Computed values

AgZnScSe3 [R3m] by r²SCAN -> ΔHf -1.1 eV per atom
rhombohedral Sc₃CuB [R3̄c] by PBE -> ΔHf -0.1 eV per atom
monoclinic LiHgO [C2/m] by rev-vdW-DF2 -> ΔHf -1.1 eV per atom
SnI2O6F2 [P21] by r2SCAN+rVV10 -> ΔHf -1.1 eV per atom
orthorhombic LiSrBr₃ [Cmcm] by r2SCAN+rVV10 -> ΔHf -2.1 eV per atom
fluorite-type RhH₂ by PBEsol -> ΔHf -0.1 eV per atom
rhombohedral Cs₄CdGe₃Cl₁₂ [R3m] by r2SCAN+rVV10 -> ΔHf -1.7 eV per atom
trigonal Ti₃NbPb₂C₂ [P3m1] by r²SCAN -> ΔHf -0.6 eV per atom
orthorhombic MgTa₂S₄ [Imm2] by r²SCAN -> ΔHf -1.3 eV per atom
trigonal NaLiZnS₂ [P3m1] by r²SCAN -> ΔHf -1.3 eV per atom
Sc2HfSe4 [P2/c] by r2SCAN+rVV10 -> ΔHf -1.8 eV per atom
LaTaSiO6 [P312] by r²SCAN -> ΔHf -3.3 eV per atom
orthorhombic SnI₂ [Cmc2₁] by optB86b-vdW -> ΔHf -0.5 eV per atom; vs experiment: SnI2 (C2/m): formation enthalpy -0.4958 eV/atom (298 K)
tetragonal VSiP [P4/nmm] by r²SCAN -> ΔHf -0.5 eV per atom
NaSbO3 [Pm-3m] by HSE06 -> ΔHf -1.5 eV per atom
TlInSeS [P63/mmc] by r2SCAN+rVV10 -> ΔHf -0.7 eV per atom
rhombohedral TlCrO₃ [R3c] by r2SCAN+U+rVV10 -> ΔHf -1.6 eV per atom
monoclinic LiInSi₂As₄ [Pc] by r2SCAN+rVV10 -> ΔHf -0.3 eV per atom
trigonal AgI [P3̄m1] by r2SCAN+D4 -> ΔHf -0.3 eV per atom; vs experiment: AgI (phase not stated): formation enthalpy -61.84 kJ/mol (298 K)
orthorhombic ordered BaGe₀.₅Si₀.₅ [Amm2] by r2SCAN+rVV10 -> ΔHf -0.6 eV per atom
orthorhombic LiAu₃S₂ [Cccm] by r2SCAN+rVV10 -> ΔHf -0.4 eV per atom
trigonal RbAu₃Se₂ [P3̄m1] by r2SCAN+rVV10 -> ΔHf -0.4 eV per atom
triclinic Y₂AsO₄(N₃) [P1̄] by r2SCAN+rVV10 -> ΔHf -2.1 eV per atom
monoclinic N₂S₃O [Cc] by r2SCAN+D4 -> ΔHf 0.1 eV per atom
orthorhombic CsHgI₂Br [Pmm2] by r2SCAN+rVV10 -> ΔHf -1.0 eV per atom
orthorhombic Ba₃P₄ [Fdd2] by r2SCAN+rVV10 -> ΔHf -1.2 eV per atom
rhombohedral ordered Ga₁.₅Al₀.₅O₃ [R3] by r²SCAN -> ΔHf -2.4 eV per atom
monoclinic NaTiO(AsO₄) [Cc] by PBEsol -> ΔHf -2.2 eV per atom
hexagonal TaSb [P6̄m2] by PBEsol -> ΔHf 0.0 eV per atom
C15 CaAl2 [Fd-3m] by r²SCAN -> ΔHf -0.4 eV per atom; vs experiment: formation enthalpy -100 kJ/mol
triclinic Zr₄Ti₃GeO₁₆ [P1] by r²SCAN -> ΔHf -3.3 eV per atom
Cd2SnS4 [I-42m] by r²SCAN -> ΔHf -0.6 eV per atom